First-principles data

| crystal | space group | system | theory | remark | result |
|---|---|---|---|---|---|
| BaNiCu2 | R3m | - | DFT (PBEsol) | - | average DOS within approximately ±0.2 eV of the Fermi level 0.559 states/eV per atom; average v_F 4.751 10⁵ m/s; Hill-averaged shear modulus G_H 24.88 GPa; Hill-averaged Young's modulus 66.19 GPa; elastic stiffness constant C11 150.3 GPa; elastic stiffness constant C12 56.44 GPa |
| B2 NiMn | Pm-3m | +0.8% uniaxial deformation along [110] | DFT (LDA) | - | average DOS within approximately ±0.2 eV of the Fermi level 0.789 states/eV per atom; average v_F 3.278 10⁵ m/s; spin polarization near the Fermi level -64.78 %; highest spin magnetic moment among all atomic sites 3.355 Bohr magnetons; E_strain -0.151 meV/atom; axial stress under uniaxial loading (tensile positive) 0.539 GPa |
| TiWMoIr | F-43m | - | rMS-RPBEl | - | average DOS within approximately ±0.2 eV of the Fermi level 0.711 states/eV per atom; average v_F 3.693 10⁵ m/s |
| TaZr3Ga2 | Fmm2 | - | DFT (LDA) | doubtful: the average over energy may be far from the value at the Fermi level itself, and can even change the other way | average DOS within approximately ±0.2 eV of the Fermi level 0.749 states/eV per atom |
| ZrAu | Cmcm | - | vdW-DF2 | - | average DOS within approximately ±0.2 eV of the Fermi level 1.316 states/eV per atom; average v_F 2.211 10⁵ m/s |
| Sr6AsN | C2/m | - | r2SCAN+D3(BJ) | - | average DOS within approximately ±0.2 eV of the Fermi level 0.757 states/eV per atom |
| Zr3MoRh2 | P4/mmm | - | hybrid DFT (HSE06) | - | average DOS within approximately ±0.2 eV of the Fermi level 0.571 states/eV per atom |
| AuPd | I4_1/amd | - | hybrid DFT (HSE06) | - | average DOS within approximately ±0.2 eV of the Fermi level 0.215 states/eV per atom; average v_F 6.966 10⁵ m/s |
| LaCoGa5 | P4/mmm | - | DFT (r2SCAN) | - | average DOS within approximately ±0.2 eV of the Fermi level 0.319 states/eV per atom |
| HfNbCGa | P6_3mc | - | OFR2 | - | average DOS within approximately ±0.2 eV of the Fermi level 0.277 states/eV per atom |
| elemental rubidium | I4/mmm | - | WC | - | average DOS within approximately ±0.2 eV of the Fermi level 0.910 states/eV per atom; average v_F 7.416 10⁵ m/s |
| BaIn4Ge2Si | P4/mmm | using the BaMg4Ge2Si cell parameters | HSE03 | - | average DOS within approximately ±0.2 eV of the Fermi level 0.585 states/eV per atom |
| SrCd2Ag3 | P6/mmm | - | TM | - | average DOS within approximately ±0.2 eV of the Fermi level 0.323 states/eV per atom |
| Fe2InB2 | Cmmm | - | r2SCAN+SOC | not the ground state | average DOS within approximately ±0.2 eV of the Fermi level 0.275 states/eV per atom; highest spin magnetic moment among all atomic sites 1.593 Bohr magnetons; largest orbital moment magnitude on any atom 0.013 Bohr magnetons |
| PtPdSe4 | C2/m | - | HISS | - | average DOS within approximately ±0.2 eV of the Fermi level 0.189 states/eV per atom |
| Y2GeSi2 | Immm | - | optB88-vdW | - | average DOS within approximately ±0.2 eV of the Fermi level 0.314 states/eV per atom |